{"formula": "Cu3Ni5", "sg": "Cmmm, orthorhombic", "xc": "SevenNet-0 (machine-learned potential)", "volume [Å³/atom]": 11.2}
{"formula": "TaCo2Al5", "sg": "I4/mmm", "xc": "HISS", "volume [Å³/atom]": 13.3}